First-principles data

At the ωB97M-V//ωB97X-D3(BJ) level, the gas-phase dissociation Si(NH2)(OMe)3 → Si(NH2)(OMe)2 + OCH3 (remark: not checked against measurements) shows a BDE(0 K) of 5.32 eV. According to B2GP-PLYP-D3(BJ)//ωB97X-D3(BJ), the gas-phase dissociation Li(allyl) → Li + allyl (remark: not checked against measurements) has a BDE(0 K) of 2.12 eV. According to r2SCAN-D4//ωB97X-D3(BJ), the gas-phase dissociation WO2(OEt)2 → WO2(OEt) + OEt (remark: not checked against measurements; a structure keeps a stray imaginary mode) has a BDE(0 K) of 4.53 eV. At the PBE0-D3(BJ)//ωB97X-D3(BJ) level, the gas-phase dissociation AlMe2I → AlMe2 + I (remark: not checked against measurements) shows a BDE(0 K) of 3.71 eV. According to CCSD(T)//ωB97X-D3(BJ), the gas-phase dissociation Hdmpd → (CH3)2CCHCCH2 + CH3 (parent molecule: 2,4-dimethyl-1,3-pentadiene) (remark: not checked against measurements) has a BDE(0 K) of 3.74 eV. According to PBE0-D3(BJ)//ωB97X-D3(BJ), the reaction CHF2CF2CHF2(g) → CHF2CF2CHF(g) + F(g) (parent molecule: 1,1,2,2,3,3-hexafluoropropane) (remark: not checked against measurements) has a BDE(0 K) of 4.84 eV. At the PBE0-D3(BJ)//ωB97X-D3(BJ) level, the reaction CClI(g) → CI(g) + Cl(g) (remark: not checked against measurements) shows a BDE(0 K) of 3.45 eV. According to ωB97M-V//ωB97X-D3(BJ), the dissociation of gaseous CH2=CF into CH2C and F (parent molecule: 1-fluorovinyl radical) (remark: not checked against measurements) has a BDE(0 K) of 3.80 eV. At the PBE0-D3(BJ)//ωB97X-D3(BJ) level, the gas-phase dissociation Y(OH)2 → Y(OH) + OH (remark: not checked against measurements) shows a BDE(0 K) of 5.00 eV. At the r2SCAN-D4//ωB97X-D3(BJ) level, the gas-phase dissociation Rh(C2H4)2 → Rh(C2H4) + C2H4 (remark: not checked against measurements) shows a BDE(0 K) of 1.65 eV. According to ωB97M-V//ωB97X-D3(BJ), the gas-phase dissociation c-C4H6F2 → C4H5F2 (SMILES FC1(F)[CH]CC1) + H (parent molecule: 1,1-difluorocyclobutane) (remark: not checked against measurements) has a BDE(0 K) of 4.29 eV. At the CCSD(T)//ωB97X-D3(BJ) level, the gas-phase dissociation MeOCH2CH2OMe → CH3OCH2CH2OCH2 + H (parent molecule: 1,2-dimethoxyethane) (remark: not checked against measurements) shows a BDE(0 K) of 4.10 eV. At the PBE0-D3(BJ)//ωB97X-D3(BJ) level, the gas-phase dissociation Si(OEt)4 → Si(OEt)3 + OEt (remark: not checked against measurements; a structure keeps a stray imaginary mode) shows a BDE(0 K) of 5.01 eV. At the CCSD(T)//ωB97X-D3(BJ) level, the gas-phase dissociation GeMe3(vinyl) → GeMe3 + C2H3 (remark: not checked against measurements) shows a BDE(0 K) of 3.84 eV. According to CCSD(T)//ωB97X-D3(BJ), the reaction SnCl(NH2)3(g) → Sn(NH2)3(g) + Cl(g) (remark: not checked against measurements) has a BDE(0 K) of 3.95 eV. At the r2SCAN-D4//ωB97X-D3(BJ) level, the gas-phase dissociation WO2F2 → WO2F + F (remark: not checked against measurements) shows a BDE(0 K) of 6.19 eV. At the PBE0-D3(BJ)//ωB97X-D3(BJ) level, the gas-phase dissociation WCl5(SMe) → WCl4(SMe) + Cl (remark: not checked against measurements) shows a BDE(0 K) of 1.90 eV. According to PBE0-D3(BJ)//ωB97X-D3(BJ), the reaction HfF2(NH2)(g) → HfF(NH2)(g) + F(g) (remark: not checked against measurements; the spin-orbit correction may lower a closed shell slightly too much) has a BDE(0 K) of 6.78 eV. At the CCSD(T)//ωB97X-D3(BJ) level, the gas-phase dissociation OBr2 → BrO + Br (remark: not checked against measurements) shows a BDE(0 K) of 1.30 eV. At the PBE0-D3(BJ)//ωB97X-D3(BJ) level, the gas-phase dissociation EtOH → OEt + H (parent molecule: ethanol) (remark: not checked against measurements; a structure keeps a stray imaginary mode) shows a BDE(0 K) of 4.16 eV. At the PBE0-D3(BJ)//ωB97X-D3(BJ) level, the reaction MoO2HCl(g) → MoO2Cl(g) + H(g) (remark: not checked against measurements) shows a BDE(0 K) of 2.86 eV. At the r2SCAN-D4//ωB97X-D3(BJ) level, the gas-phase dissociation FeI(CO) → FeI + CO (remark: not checked against measurements; a ground state's spin is unsure) shows a BDE(0 K) of 2.22 eV. According to PBE0-D3(BJ)//ωB97X-D3(BJ), the reaction GaFI(g) → GaI(g) + F(g) (remark: not checked against measurements) has a BDE(0 K) of 3.24 eV. According to ωB97M-V//ωB97X-D3(BJ), the gas-phase dissociation CF3CH2CF3 → CF3CHCF3 + H (parent molecule: 1,1,1,3,3,3-hexafluoropropane) (remark: not checked against measurements) has a BDE(0 K) of 4.48 eV. At the B2GP-PLYP-D3(BJ)//ωB97X-D3(BJ) level, the reaction BHI(g) → BI(g) + H(g) (remark: not checked against measurements) shows a BDE(0 K) of 2.98 eV. According to ωB97M-V//ωB97X-D3(BJ), the gas-phase dissociation HfCp2Cl2 → HfCpCl2 + Cp (remark: not checked against measurements) has a BDE(0 K) of 4.01 eV. According to ωB97M-V//ωB97X-D3(BJ), the gas-phase dissociation GeMeBr3 → GeBr3 + CH3 (remark: not checked against measurements) has a BDE(0 K) of 3.18 eV. At the PBE0-D3(BJ)//ωB97X-D3(BJ) level, the gas-phase dissociation SnMe3(CH2SiMe3) → SnMe2(CH2SiMe3) + CH3 (remark: not checked against measurements) shows a BDE(0 K) of 2.87 eV. At the r2SCAN-D4//ωB97X-D3(BJ) level, the gas-phase dissociation SiH2(SMe2) → SiH(SMe2) + H (remark: not checked against measurements) shows a BDE(0 K) of 3.09 eV. According to PBE0-D3(BJ)//ωB97X-D3(BJ), the fragmentation of BH into boron and hydrogen atoms in the vapor phase (remark: not checked against measurements) has a BDE(0 K) of 3.34 eV. At the CCSD(T)//ωB97X-D3(BJ) level, the reaction CrI2(g) → CrI(g) + I(g) (remark: not checked against measurements) shows a BDE(0 K) of 2.50 eV. At the r2SCAN-D4//ωB97X-D3(BJ) level, the gas-phase dissociation BMe(NEtMe) → B(NEtMe) + CH3 (remark: not checked against measurements) shows a BDE(0 K) of 3.08 eV.